Q: What does HSE06+BSE give for CsRb2Br3 (P-3m1)?
A: The n at 589 nm including e–h interaction is 1.783.

Task: estimate the HSE06+BSE result for Al6 N5 P1 (P31m, No. 157) (-1.2% biaxial strain parallel to (0001)).
Answer: n at 589 nm including e–h interaction 2.424

Task: estimate the G0W0+BSE result for Li1 Na1 O1 (P4/nmm, No. 129).
Answer: n at 589 nm including e–h interaction 1.863

Q: What does HSE06+BSE give for In2 O6 Sc1 Y1 (P1, No. 1) (using the La2YScO6 cell parameters)?
A: The n at 589 nm including e–h interaction is 2.348.